Calculated properties

rhombohedral ZnInGaO₄ (R3m, no. 160) (at T = 600 K) was studied in r²SCAN, where its Λ_median of heat-carrying phonons equals 50 nm, its median velocity of the phonons responsible for heat conduction equals 3.1 km/s and its median phonon lifetime (heat-carrying modes) equals 16 ps.

zinc-blende CdO (at T = 300 K) was studied in r²SCAN, where its Λ_median of heat-carrying phonons equals 33 nm, its median velocity of the phonons responsible for heat conduction equals 2.1 km/s and its median phonon lifetime (heat-carrying modes) equals 15 ps.

ilmenite-type LiAsO₃ (R-3, no. 148) (at T = 300 K) was studied in r²SCAN, where its Λ_median of heat-carrying phonons equals 56 nm, its median velocity of the phonons responsible for heat conduction equals 4.5 km/s and its median phonon lifetime (heat-carrying modes) equals 11 ps.

Within r²SCAN, rhombohedral SrHfO₃ (R-3, no. 148) (at T = 300 K) is found to have a Λ_median of heat-carrying phonons of 75 nm, a median velocity of the phonons responsible for heat conduction of 2.8 km/s and a median phonon lifetime (heat-carrying modes) of 21 ps.

Within r2SCAN+U, hexagonal AgCuFe₂O₄ (P-6m2, no. 187) (at T = 600 K) is found to have a Λ_median of heat-carrying phonons of 23 nm, a median velocity of the phonons responsible for heat conduction of 3.5 km/s and a median phonon lifetime (heat-carrying modes) of 5.8 ps.

triclinic SnV₃O₈ (P1, no. 1) (at T = 600 K) was studied in r2SCAN+U, where its Λ_median of heat-carrying phonons equals 21 nm, its median velocity of the phonons responsible for heat conduction equals 3.9 km/s and its median phonon lifetime (heat-carrying modes) equals 4.7 ps.

monoclinic Ca₅MgS₆ (C2/m, no. 12) (at T = 600 K) was studied in r²SCAN, where its Λ_median of heat-carrying phonons equals 19 nm, its median velocity of the phonons responsible for heat conduction equals 3.5 km/s and its median phonon lifetime (heat-carrying modes) equals 5.2 ps.

monoclinic SrMo₂O₄(AsO₄)₂ (P2₁/c, no. 14) (at T = 300 K) was studied in r²SCAN, where its Λ_median of heat-carrying phonons equals 5.1 nm, its median velocity of the phonons responsible for heat conduction equals 2.0 km/s and its median phonon lifetime (heat-carrying modes) equals 2.9 ps.

Within r2SCAN+rVV10, orthorhombic CsTbSiS₄ (P2₁2₁2₁, no. 19) (at T = 600 K) is found to have a Λ_median of heat-carrying phonons of 6.3 nm, a median velocity of the phonons responsible for heat conduction of 1.6 km/s and a median phonon lifetime (heat-carrying modes) of 4.1 ps.

Sr3Mn2O6 (I4/mmm) (at 300 K) was studied in r2SCAN+U, where its Λ_median of heat-carrying phonons equals 22 nm, its median velocity of the phonons responsible for heat conduction equals 3.4 km/s and its median phonon lifetime (heat-carrying modes) equals 6.7 ps.

MnV3O8 (Cm) (at 300 K) was studied in r2SCAN+U, where its Λ_median of heat-carrying phonons equals 28 nm, its median velocity of the phonons responsible for heat conduction equals 3.4 km/s and its median phonon lifetime (heat-carrying modes) equals 6.5 ps.

tetragonal Hf₂Ni₂InBi (I-42d, no. 122) (at T = 300 K) was studied in r²SCAN, where its Λ_median of heat-carrying phonons equals 75 nm, its median velocity of the phonons responsible for heat conduction equals 2.3 km/s and its median phonon lifetime (heat-carrying modes) equals 26 ps.